IrFeSi (No. 62) | r2SCAN | largest local moment 3.03 Bohr magnetons | volume magnetization μ_0M 0.86 T | absolute spin polarisation at the Fermi level 24 %
Cu3Ni3Mn4Si2 (No. 12) | r2SCAN | largest local moment 3.93 Bohr magnetons | volume magnetization μ_0M 0.00 T | absolute spin polarisation at the Fermi level 0.0 % | energetic preference for ferromagnetism over the lowest-lying alternative ordering -134 meV per magnetic atom